SrCaGaSbO6 (space group I-4, No. 82) by DFT (r2SCAN) => atomic volume 11.8 Å^3/atom
CoNi2Ga3 (space group P4/mmm, No. 123) by SevenNet-0 (machine-learned potential) => formation enthalpy -0.35 eV atom⁻¹
AgPt (space group P4/nmm, No. 129), 2 + 2 superlattice by DFT (r2SCAN) => intrinsic resistivity at 300 K 9.7 μΩ·cm
Y4Hf3ZrPb4 (space group C2/m, No. 12) by HISS => calculated band gap 0.00 eV
Ge2SnN4 (space group R3m) by DFT (PBEsol) => elastic constant C33 430.8 GPa, elastic constant C44 114.2 GPa, Poisson's ratio (Hill) 0.247, empirically estimated Vickers hardness 18.90 GPa, longitudinal wave velocity of the polycrystalline aggregate 7.369 km/s, aggregate shear-wave velocity V_S 4.273 km/s
In4GaP3As2 (space group Imm2, No. 44) by evGW@r²SCAN => calculated direct band gap 1.049 eV
HgZn4Se3Te2 (space group R3m, No. 160) by hybrid DFT (HSE06) => calculated direct band gap 0.370 eV
Mo3Cr5 (space group P4/mmm, No. 123) by DFT (r2SCAN) => lowest Γ-point phonon frequency excluding acoustic modes (imaginary reported as negative) 86.14 cm^-1
Ba4N2HCl (space group R-3m, No. 166) by DFT (PBEsol) (remark: without LO-TO splitting) => top zone-centre optical mode 724 cm^-1
YHf2N3 (space group P-3m1, No. 164), -1% uniaxial strain along [0001] by hybrid DFT (HSE06) => D(E) averaged from about 0.2 eV below to about 0.2 eV above E_F 0.208 states/eV per atom, elastic strain energy 1.632 meV atom⁻¹, σ (uniaxial, tension positive) -4.112 GPa
Ga2AlB3N2P4 (space group Cm, No. 8), -0.75% biaxial strain in the (001) plane by PET-OMAD-S (machine-learned potential) => lowest Γ-point phonon frequency excluding acoustic modes (imaginary reported as negative) 89.38 cm^-1
CuPt-ordered Ga2AsSb (space group R3m, No. 160) by DFT (r2SCAN) => atomic volume 25.8 Å^3/atom
SiGe (space group P-6m2) by mBJ => calculated band gap 1.02 eV; vs expt.: Si0.5Ge0.5 (alloy, amorphous): optical gap = 1.43 eV (film, hydrogenated a-Si,Ge:H, about 50 at.% Ge, magnetron sputtered, Tauc plot)
NiAl (nickel monoaluminide) (space group Pmmn, No. 59) by LDA (VWN) (remark: doubtful: it includes the strain energy of another functional's geometry) => E − E(CsCl-type) 69.72 meV atom⁻¹
WPtNi (space group P4/nmm, No. 129) by DFT (PBEsol) => D(E) averaged from about 0.2 eV below to about 0.2 eV above E_F 1.170 states/eV per atom, degree of spin polarisation around E_F -46.04 %, G_H 101.5 GPa, VRH Young's modulus 270.2 GPa, elastic constant C11 478.9 GPa, elastic constant C12 122.1 GPa
Ca2Pd4SiGeAs2 (space group Amm2, No. 38) by SevenNet-0 (machine-learned potential) (remark: without LO-TO splitting) => top zone-centre optical mode 317 cm^-1
TiTaSnSe6 (space group P3m1) by DFT (r2SCAN) (remark: doubtful: it includes the strain energy of another functional's geometry) => formation enthalpy -0.84 eV atom⁻¹
VMoIrAu (space group Pmmm, No. 47) by MS-PBEl => D(E) averaged from about 0.2 eV below to about 0.2 eV above E_F 0.625 states/eV per atom, mean Fermi speed 4.188 10⁵ m/s
Ni3In2Sn (space group P6/mmm, No. 191) by MACE-MPA-0 (machine-learned potential) => formation enthalpy -0.22 eV atom⁻¹
Ca2Cu2PAs (space group P-6m2, No. 187), -0.8% uniaxial strain along [1-100] by DFT (PBEsol) => lowest Γ-point phonon frequency excluding acoustic modes (imaginary reported as negative) 91.29 cm^-1
Y2TeSeF2 (space group C2/m, No. 12) by DFT (r2SCAN) => unit cell dimension a 18.96 Å, b 4.099 Å, c-axis length 7.107 Å, mass per unit volume 5.126 g cm⁻³, average nearest-neighbour interatomic distance 2.635 Å, interaxial angle β in the conventional cell 97.74 °
CaPd7 (space group Fm-3m, No. 225) by HSE12 => lowest Γ-point phonon frequency excluding acoustic modes (imaginary reported as negative) 97.27 cm^-1
A15 V3Ge by TM => formation enthalpy -0.44 eV atom⁻¹; vs expt.: formation enthalpy = -141.2 kJ/mol (cubic, 298 K)
Zr2Se (space group P6_3/mmc, No. 194), +0.5% biaxial strain in the (11-20) plane by TM => D(E) averaged from about 0.2 eV below to about 0.2 eV above E_F 0.538 states/eV per atom, elastic strain energy 0.736 meV atom⁻¹, average of the two in-plane principal stresses (tension taken as positive) 1.067 GPa
GePb3C3Sn (space group Pmm2, No. 25) by rVV10 => lowest Γ-point phonon frequency excluding acoustic modes (imaginary reported as negative) 37.56 cm^-1
BaAuSiGe2 (space group I4mm, No. 107) by HSEsol+SOC => D(E) averaged from about 0.2 eV below to about 0.2 eV above E_F 0.189 states/eV per atom
MgGaPd2 (space group Fm-3m) by BEEF-vdW => lowest Γ-point phonon frequency excluding acoustic modes (imaginary reported as negative) 109.1 cm^-1
NiHfN2 (space group I4_1/amd, No. 141) by DFT (r2SCAN) (remark: not the ground state; doubtful; without LO-TO splitting) => top zone-centre optical mode 610 cm^-1
ZrWSe4 (space group P2/m, No. 10), on the lattice of ZrTiSe4 by hybrid DFT (HSE06) => D(E) averaged from about 0.2 eV below to about 0.2 eV above E_F 0.597 states/eV per atom
In3AlAs4 (space group Pm) by rMS-RPBEl => calculated band gap 0.26 eV
Y2PtCuAl4 (space group Amm2, No. 38) by hybrid DFT (HSE06) => D(E) averaged from about 0.2 eV below to about 0.2 eV above E_F 0.206 states/eV per atom
K2Mg2Si2O7 (space group P-31m, No. 162), at 4.5 GPa by HSE06+BSE => n(589 nm) with excitonic effects 1.752